First-principles data

| Formula | Space group | Case | Functional | Calculated bandgap energy [eV] |
|---|---|---|---|---|
| KBS2O8 | No. 1 | - | HSE06 | 7.63 |
| Ca7Mn3F20 | P2/m | - | r2SCAN+U | 5.41 |
| Cu2BI5 | No. 1 | ISPIN = 1 | HSE06+D3 | 3.06 |
| Fe3Pt | No. 166 | - | r2SCAN | 0.00 |
| Zr2V3Al | No. 194 | - | r2SCAN | 0.00 |
| lithium hexafluorosilicate | No. 162 | - | an optimally tuned hybrid | 14.93 |
| Si2O3ClF | No. 143 | start: r²SCAN | GW (G₀W₀@r2SCAN) | 10.02 |
| BaSrI3 | No. 156 | - | HSE06 | 0.80 |